DFT results

formula	system	functional	remark	result
hydrogen at the Σ7 (321)[-111] symmetric tilt grain boundary in fcc copper	most favorable interstitial site, 1 solute per 0.96 nm² of boundary	r2SCAN	this method missed its lab check	segregation energy from interstitial solution in bulk copper (negative when the solute is bound) -0.16 eV
N at the coincidence interface of Cu(111) with Ti-terminated TiN(111)	most stable interstitial site, one solute atom per 0.66 nm², matched at 4:3 surface cells, rotated by 30°, TiN strained by -2.4% and -2.4%	r2SCAN	not checked against measurements; an idealized interface, with no sites tried inside the TiN	segregation energy from interstitial solution in bulk copper (negative when the solute is bound) -3.12 eV
carbon at the coincidence-lattice interface of copper (111) with the tantalum-terminated (0001) face of WC-type TaN	1 solute per 0.66 nm², 4:3 surface unit cell match, twist angle 30°, TaN strain -0.6% and -0.6%	PBEsol	not checked against measurements; an idealized interface, with no sites tried inside the TaN; the two sides sheared, so it depends on the coverage	min E_seg vs. interstitial solute in bulk Cu (E_seg < 0: segregation favored) -1.95 eV